Simulation summary

We ran GAM on In3Ga2As2Bi3 [R3m] and found that its volume per atom is 35.7 Å³/atom.
When Ga5N2Sb3 [R3m] is calculated with DFT (r2SCAN) (remark: without LO-TO splitting), the highest phonon wavenumber at q = 0 (without LO–TO splitting) is 622 cm-1.
We ran PBEsol+DMFT on TiHf3CN3 [Immm, orthorhombic] and found that its maximum long-time d-shell magnetic moment in the paramagnetic phase is 0.112 μB, its maximum equal-time d-shell moment is 1.449 μB and its m*/m_band is 1.094.
We ran DFT-PBEsol on Y6Pd2LiAg3 [I4mm] and found that its E_f is -0.45 eV per atom.
When D019 Co3Mo is calculated with WC, the net spin moment is 0.23 μB per atom.
We ran r²SCAN+D3(BJ) on ordered CsO4I0.5Br0.5 [I-4m2, tetragonal] (remark: doubtful) and found that its directional harmonic mean hole mass ⟨1/mh*⟩⁻¹ is 4.721 m_0.
When zinc monoselenide [P6_222, hexagonal] is calculated with vdW-DF3-opt1, the maximum phonon frequency at Γ (simulation cell) is 235.0 cm-1.
When Sn3Se4Te2 [P-3m1, trigonal] is calculated with r²SCAN+rVV10, the E_f is -0.31 eV per atom.
We ran MACE-MPA-0 (machine-learned potential) on AgSeO4 [P-1, triclinic] and found that its VRH shear modulus G is 9.86 GPa, its VRH Young's modulus is 24.93 GPa, its isotropic Poisson ratio (VRH) is 0.264, its vL (polycrystal) is 2.734 km/s, its shear sound speed (polycrystalline) is 1.548 km/s and its θD^el is 199.8 K.
We ran HSE03 on RuTi5 [P4/mmm, tetragonal] and found that its density of states N(E) averaged over approximately EF ± 0.2 eV is 1.010 states/eV per atom.
We ran PBEsol+DMFT on MoP [P-6m2] and found that its maximum long-time d-shell magnetic moment in the paramagnetic phase is 0.083 μB, its maximum equal-time d-shell moment is 1.716 μB and its m*/m_band is 1.089.
We ran DFT-PBEsol on SnAl2ZnN4 [Pm, monoclinic] (remark: doubtful) and found that its εs is 10.7.